Calculated properties

diamond (space group Fd-3m) doped with 0.781 at.% substitutional aluminum on carbon sites (1.4×10²¹ atoms/cm³), periodic neutral impurities, r2SCAN lattice of the undoped host, spin-orbit coupling neglected / TASK on r2SCAN geometries (remark: not checked against measurements; its carriers are neither clearly free nor bound; the valence band edge is ill-defined) / theoretical center of gravity of the majority-spin in-gap impurity band relative to the valence-band maximum 0.16 eV / theoretical energy of the in-gap impurity band bottom in the majority-spin channel with respect to the valence band edge 0.00 eV / theoretical top of the majority-spin in-gap impurity band relative to the VBM 0.41 eV / electron occupancy of the in-gap impurity band in the majority-spin channel 72 % / Al character of the majority-spin in-gap impurity band 10 % / projection of the spin-up (majority) in-gap impurity band onto the atoms adjacent to Al 27 %
2H-MoTe2 (P63/mmc) with Hf on 4.17% of the Mo sites (5.4×10²⁰ cm⁻³), bulk layered crystal, periodic array of neutral dopants, at the undoped r2SCAN+rVV10 lattice, site symmetry mm2, no spin-orbit coupling / r2SCAN on r2SCAN+rVV10 geometries (remark: not checked against measurements; another form is close in energy, and other methods may prefer it; its carriers are neither clearly free nor bound; the valence band edge is ill-defined) / theoretical center of gravity of the majority-spin in-gap impurity band relative to the valence-band maximum 0.79 eV / theoretical energy of the in-gap impurity band bottom in the majority-spin channel with respect to the valence band edge 0.62 eV / theoretical top of the majority-spin in-gap impurity band relative to the VBM 0.89 eV / electron occupancy of the in-gap impurity band in the majority-spin channel 0.0 % / Hf character of the majority-spin in-gap impurity band 1 % / projection of the spin-up (majority) in-gap impurity band onto the atoms adjacent to Hf 5 %
Al-site-doped AlAs (F-43m) with 6.8×10²⁰ C atoms per cm³ (3.12% of that sublattice), periodic neutral impurities, r2SCAN lattice of the undoped host, spin-orbit coupling neglected / TASK on r2SCAN geometries (remark: not checked against measurements) / theoretical center of gravity of the majority-spin in-gap impurity band relative to the valence-band maximum 1.39 eV / theoretical energy of the in-gap impurity band bottom in the majority-spin channel with respect to the valence band edge 1.09 eV / theoretical top of the majority-spin in-gap impurity band relative to the VBM 1.47 eV / electron occupancy of the in-gap impurity band in the majority-spin channel 96 % / C character of the majority-spin in-gap impurity band 25 % / projection of the spin-up (majority) in-gap impurity band onto the atoms adjacent to C 45 %
3C-SiC (space group F-43m) doped with 3.0×10²¹ cm⁻³ Cd occupying 6.25% of the Si sites, periodic neutral impurities, r2SCAN lattice of the undoped host, spin-orbit coupling neglected / r²SCAN (remark: not checked against measurements; its carriers are neither clearly free nor bound; the valence band edge is ill-defined) / theoretical center of gravity of the majority-spin in-gap impurity band relative to the valence-band maximum 0.10 eV / theoretical energy of the in-gap impurity band bottom in the majority-spin channel with respect to the valence band edge -0.09 eV / theoretical top of the majority-spin in-gap impurity band relative to the VBM 0.28 eV / electron occupancy of the in-gap impurity band in the majority-spin channel 100 % / Cd character of the majority-spin in-gap impurity band 14 % / projection of the spin-up (majority) in-gap impurity band onto the atoms adjacent to Cd 37 %
heavily germanium-doped InAlP2 (P-4m2) with 12.5% indium-site substitution (1.4×10²¹ cm⁻³), ordered alloy phase, periodic dopants in the neutral charge state, undoped r2SCAN lattice vectors, spin-orbit effects omitted / LAK on r2SCAN geometries (remark: not checked against measurements) / theoretical center of gravity of the majority-spin in-gap impurity band relative to the valence-band maximum 1.87 eV / theoretical energy of the in-gap impurity band bottom in the majority-spin channel with respect to the valence band edge 1.51 eV / theoretical top of the majority-spin in-gap impurity band relative to the VBM 2.02 eV / electron occupancy of the in-gap impurity band in the majority-spin channel 97 % / Ge character of the majority-spin in-gap impurity band 28 % / projection of the spin-up (majority) in-gap impurity band onto the atoms adjacent to Ge 44 %
MgZnO2 in space group Pmc2₁ doped to 1.3×10²¹ cm⁻³ with Nb on the Mg sublattice (6.25% of sites), ordered alloy phase, periodic dopants in the neutral charge state, undoped r2SCAN lattice vectors, spin-orbit effects omitted / HSE06 on r2SCAN geometries (remark: not checked against measurements) / theoretical center of gravity of the majority-spin in-gap impurity band relative to the valence-band maximum 3.34 eV / theoretical energy of the in-gap impurity band bottom in the majority-spin channel with respect to the valence band edge 3.32 eV / theoretical top of the majority-spin in-gap impurity band relative to the VBM 3.35 eV / electron occupancy of the in-gap impurity band in the majority-spin channel 100 % / Nb character of the majority-spin in-gap impurity band 80 % / projection of the spin-up (majority) in-gap impurity band onto the atoms adjacent to Nb 14 %
2H-stacked MoTe2 (P63/mmc) in which nitrogen substitutes for 1% of the tellurium atoms (impurity density 2.6×10²⁰ cm⁻³), layered bulk crystal, periodic neutral dopants, pristine r2SCAN+rVV10 cell, no SOC / TASK on r2SCAN+rVV10 geometries (remark: not checked against measurements; its carriers are neither clearly free nor bound; the valence band edge is ill-defined) / theoretical center of gravity of the majority-spin in-gap impurity band relative to the valence-band maximum 0.11 eV / theoretical energy of the in-gap impurity band bottom in the majority-spin channel with respect to the valence band edge 0.09 eV / theoretical top of the majority-spin in-gap impurity band relative to the VBM 0.13 eV / electron occupancy of the in-gap impurity band in the majority-spin channel 97 % / N character of the majority-spin in-gap impurity band 7 % / projection of the spin-up (majority) in-gap impurity band onto the atoms adjacent to N 14 %
As-site-doped AlAs (F-43m) with 6.8×10²⁰ O atoms per cm³ (3.12% of that sublattice), neutral dopants in a periodic supercell, lattice constants fixed at the undoped r2SCAN values, 3m site symmetry, without SOC / TASK on r2SCAN geometries (remark: not checked against measurements) / theoretical center of gravity of the majority-spin in-gap impurity band relative to the valence-band maximum 1.15 eV / theoretical energy of the in-gap impurity band bottom in the majority-spin channel with respect to the valence band edge 0.98 eV / theoretical top of the majority-spin in-gap impurity band relative to the VBM 1.19 eV / electron occupancy of the in-gap impurity band in the majority-spin channel 100 % / O character of the majority-spin in-gap impurity band 12 % / projection of the spin-up (majority) in-gap impurity band onto the atoms adjacent to O 36 %